DFT results

1. amorphous Al2O3 with 7.2 OH per nm², reaction O-H* + SiPh(OMe)3 → O-SiPh(OMe)2* + MeOH (SiPh(OMe)3 = trimethoxy(phenyl)silane), 2.22 nm² cell: ωB97M-V//r2SCAN+rVV10 (remark: r2SCAN+rVV10 missed its lab check on barriers; a higher saddle may lie on the way; an unconfirmed saddle; one patch of a glass that a learned potential made; the saddle may be that of another motion; the slab has a lower form) activation energy from the adsorbed state 1.19 eV, TS energy relative to separated reactants -0.60 eV
2. Ru (0001), bare, bis(ethylcyclopentadienyl)ruthenium adsorbed on a full inhibitor layer of FC6H4NH2 (bound by FC6H4NH2 → C6H5NF* + ½ H2; 2.5 per nm²), 1.57 nm² cell, gas at 10 Pa: transition-state theory on optB88-vdW//r2SCAN+rVV10 (remark: not checked against measurements; with estimated vibrations) log10 θ_mol,eq (fractional, non-reactive) at 250 °C -5.5
3. dimerized Si(100)-(2×1) surface saturated with one H atom per dimer atom, reaction Si-H* + Hf(MeCp)2Me(OMe) → Si-OMe* + HfH(MeCp)2Me (Hf(MeCp)2Me(OMe) = methoxo(methyl)bis(methylcyclopentadienyl)hafnium), 1.18 nm² cell, gas at 10 Pa: transition-state theory on rev-vdW-DF2//r2SCAN+rVV10 (remark: this method missed its lab check on sticking probabilities; a higher saddle may lie on the way; an unconfirmed saddle; from a constrained structure, not a true saddle) log10 of the first-order rate constant for reaction of the adsorbed species, in s⁻¹, at 250 °C -3.1
4. clean TiN(100), reaction [C4H10Si]H* + MoO2Cl2 → [C4H10Si]MoO2Cl* + HCl at a full inhibitor layer of butylsilane (bound by SiH3(nBu) → SiC4H11* + ½ H2; 5.6 per nm²), 1.78 nm² cell, gas at 10 Pa: transition-state theory on r2SCAN+rVV10 (remark: not checked against measurements; from a constrained structure, not a true saddle; the final products' energy is unknown; the reference layer relaxed to a lower form; the top may be a constrained point on the way into the layer; with estimated vibrations) log10 of the site-normalised net rate (s⁻¹) at 250 °C, parallel reactions not considered -27.6, log10 of the site-normalised net rate (s⁻¹) at 400 °C, parallel reactions not considered -21.6, log10 of the site-normalised net rate (s⁻¹) at 550 °C, parallel reactions not considered -17.7
5. bare Mo(110), dicarbonyl(methylcyclopentadienyl)(nitrosyl)molybdenum adsorbed on a full inhibitor layer of aniline (bound by aniline → C6H6N* + ½ H2; 2.6 per nm²), less one molecule per cell,, 1.54 nm² cell: transition-state theory on rev-vdW-DF2//r2SCAN+rVV10 (remark: not checked against measurements; the adsorbed molecule has taken so much charge that it has all but reacted; with estimated vibrations) Arrhenius activation energy of molecular desorption at 250 °C 5.74 eV, log10 of the rate constant for non-dissociative desorption in s⁻¹ at 150 °C -47.0, log10 of the rate constant for non-dissociative desorption in s⁻¹ at 250 °C -33.9, log10 of the rate constant for non-dissociative desorption in s⁻¹ at 350 °C -25.1
6. alpha-cristobalite SiO2(101) with 4.9 surface NH2 sites/nm², reaction Ru(tmm)(CO)3 → Ru(tmm)(CO)2* + CO (Ru(tmm)(CO)3 = tricarbonyl(trimethylenemethane)ruthenium), 1.63 nm² cell, gas at 10 Pa: transition-state theory on optB88-vdW//r2SCAN+rVV10 (remark: r2SCAN+rVV10 missed its lab check on sticking probabilities; a lower path may exist; the slab has a lower form; the surface is metastable, as it has a lower form) log10 of the site-normalised net rate (s⁻¹) at 150 °C, parallel reactions not considered -10.2, log10 of the site-normalised net rate (s⁻¹) at 250 °C, parallel reactions not considered -8.3, log10 of the site-normalised net rate (s⁻¹) at 350 °C, parallel reactions not considered -6.9, log10 of the site-normalised net rate (s⁻¹) at 450 °C, parallel reactions not considered -5.9
7. amorphous HfO2 with 6.7 OH per nm², reaction O-H* + Hf(OiPr)4 → O-Hf(OiPr)3* + iPrOH (Hf(OiPr)4 = tetraisopropoxohafnium) at a full inhibitor layer of (dimethylamino)trimethylsilane (bound by SiMe3(NMe2) + H* → SiC3H9* + C2H7N; 2.5 per nm²), 1.19 nm² cell, gas at 10 Pa: transition-state theory on optB88-vdW//r2SCAN+rVV10 (remark: not checked against measurements; a surface atom is drawn up, over an unknown barrier; crowded by its periodic images; from a constrained structure, not a true saddle; one patch of a glass that a learned potential made; the top may be a constrained point on the way into the layer; with estimated vibrations) log10 of the site-normalised net rate (s⁻¹) at 150 °C, parallel reactions not considered -2.4, log10 of the site-normalised net rate (s⁻¹) at 250 °C, parallel reactions not considered -2.4, log10 of the site-normalised net rate (s⁻¹) at 350 °C, parallel reactions not considered -2.7
8. bare Cu(111), (cyclopentadienyl)tris(dimethylamido)hafnium adsorbed on a full inhibitor layer of (dimethylamino)dimethyl(octyl)silane (bound by SiMe2(nOct)(NMe2) → SiC12H28N* + ½ H2; 1.3 per nm²), less one molecule per cell,, 1.48 nm² cell: r2SCAN+rVV10 (remark: not checked against measurements) non-dissociative adsorption energy (negative if bound) -1.43 eV
9. bare TaN(100) (cubic, distorted), pyridine adsorbed, 1.54 nm² cell: transition-state theory on r2SCAN+rVV10 (remark: not checked against measurements; a structure isn't fully relaxed; the ideal slab's distortion is peculiar to this cell) Arrhenius activation energy of molecular desorption at 250 °C 2.51 eV, log10 of the attempt frequency for molecular desorption in s⁻¹ at 250 °C 18.5, log10 of the rate constant for non-dissociative desorption in s⁻¹ at 150 °C -11.4, log10 of the rate constant for non-dissociative desorption in s⁻¹ at 250 °C -5.7, log10 of the rate constant for non-dissociative desorption in s⁻¹ at 350 °C -1.8, log10 of the rate constant for non-dissociative desorption in s⁻¹ at 450 °C 1.0
10. W (110), bare, reaction HfCp(NMe2)3 → C11H22HfN3* + H* (by C-H scission; HfCp(NMe2)3 = (cyclopentadienyl)tris(dimethylamido)hafnium) at a full inhibitor layer of aniline (bound by aniline → C6H6N* + ½ H2; 2.7 per nm²), 1.48 nm² cell: rev-vdW-DF2//r2SCAN+rVV10 (remark: not checked against measurements) TS energy relative to separated reactants 0.48 eV, activation energy from the adsorbed state 1.30 eV, ΔETS, inhibited minus uninhibited surface, each at its best site 3.14 eV
11. hydroxylated h-La2O3(0001) with 10.0 OH nm⁻², reaction Ru(EtCp)2 → Ru(EtCp)* + EtCp* (Ru(EtCp)2 = bis(ethylcyclopentadienyl)ruthenium), 1.20 nm² cell, gas at 10 Pa: transition-state theory on optB88-vdW//r2SCAN+rVV10 (remark: r2SCAN+rVV10 missed its lab check on sticking probabilities; crowded by its periodic images; the saddle covers only part of the step; the slab has a lower form; the surface has many forms, and lower ones may exist; with estimated vibrations) log10 of the first-order rate constant for reaction of the adsorbed species, in s⁻¹, at 250 °C -13.3
12. β-Si3N4(0001) with Si-H and NH surface densities of 6.0 and 6.0 nm⁻², reaction N-H* + Ru(dmbd)(CO)3 → N-Ru(CO)3(dmbd·H)* (Ru(dmbd)(CO)3 = tricarbonyl(2,3-dimethylbutadiene)ruthenium), 1.50 nm² cell, gas at 10 Pa: transition-state theory on r2SCAN+rVV10 (remark: this method missed its lab check on sticking probabilities; a lower path may exist; with estimated vibrations) log₁₀ of the Arrhenius prefactor for the surface reaction starting from the adsorbed state, in s⁻¹, at 250 °C 13.3, log10 of the first-order rate constant for reaction of the adsorbed species, in s⁻¹, at 250 °C -17.0
13. hydroxylated monoclinic ZrO2 (-111) surface with a bridging OH density of 4.5 nm⁻², reaction O-H* + Ru(C6H6)(chd) → O-Ru(C6H6)(chd·H)* (Ru(C6H6)(chd) = (benzene)(1,3-cyclohexadiene)ruthenium), 1.33 nm² cell, gas at 10 Pa: transition-state theory on HSE06-D3(BJ)//r2SCAN+rVV10 (remark: r2SCAN+rVV10 missed its lab check on sticking probabilities; a lower path may exist; the saddle may be that of another motion; with estimated vibrations) Ea(from adsorbed state, 250 °C) in the Arrhenius rate law 1.26 eV, log10 of the first-order rate constant for reaction of the adsorbed species, in s⁻¹, at 250 °C -0.1, log10(k_rev/s⁻¹) at 250 °C 10.9, log10 of the site-normalized forward reaction rate in s⁻¹ at 250 °C, treating the reaction as irreversible -3.6
14. a-Ta2O5 (4.7 OH/nm²) bearing O-MoH(C5H5)2* formed by O-H* + Cp2MoH2 → O-MoH(C5H5)2* + H2, reaction MoH(C5H5)2* + H2 → MoH2(C5H5)2* + H* (with that H on an atom that held the fragment, and then MoC10H12 leaves to the gas), 1.27 nm² cell, gas at 10 Pa: transition-state theory on HSE06-D3(BJ)//r2SCAN+rVV10 (remark: not checked against measurements; a lower path may exist; one patch of a glass that a learned potential made; the precursor's own reaction is doubtful; the slab has a lower form) Ea(from adsorbed state, 250 °C) in the Arrhenius rate law 1.09 eV, log10 of the first-order rate constant for reaction of the adsorbed species, in s⁻¹, at 250 °C 1.1, log10(k_rev/s⁻¹) at 250 °C 0.3, decadic logarithm of the reaction probability per incident molecule at 250 °C -11.6
15. native oxide of molybdenum, modeled as amorphous MoO3 with 4.1 OH per nm², reaction O-H* + Ru(tmm)(CO)3 → O-Ru(CO)3(tmm·H)* (Ru(tmm)(CO)3 = tricarbonyl(trimethylenemethane)ruthenium) at a full inhibitor layer of butylphosphonic acid (bound by BuPO3H2 + OH* → PC4H10O3* + H2O; 3.4 per nm²), less one molecule per cell,, 1.46 nm² cell, gas at 10 Pa: transition-state theory on r2SCAN+rVV10 (remark: not checked against measurements; a structure isn't fully relaxed; from a constrained structure, not a true saddle; one patch of a glass that a learned potential made; the reference layer relaxed to a lower form; with estimated vibrations) log₁₀ of the Arrhenius prefactor for the surface reaction starting from the adsorbed state, in s⁻¹, at 250 °C 13.2, log10 of the first-order rate constant for reaction of the adsorbed species, in s⁻¹, at 250 °C -0.1
16. Si0.5Ge0.5(100) whose mixed Si-Ge dimers bear OH on Si and H on Ge, on alternating sides of the row, reaction MoO2Cl2 → MoO2Cl* + Cl* (opening one of the surface's Si-Ge bonds), 1.22 nm² cell: rev-vdW-DF2//r2SCAN+rVV10 (remark: not checked against measurements; a structure isn't fully relaxed; its electronic state is in doubt; one random arrangement of the alloy; other bonds change too) energy of the adsorbed products relative to the separated reactants -0.71 eV
17. model ruthenium native oxide, disordered RuO2 on Ru(0001), OH density 3.8 per nm², inhibitor layer of 3-hexyne (bound by hexyne → C6H10*), 1.57 nm² cell: optB88-vdW//r2SCAN+rVV10 (remark: r2SCAN+rVV10 missed its lab check on layers' densities and losses; its electronic state is in doubt; one more molecule would fit; one patch of a glass that a learned potential made) saturation coverage, until sites run out or further molecules gain over 0.5 eV less than the first 0.6 molecules per nm²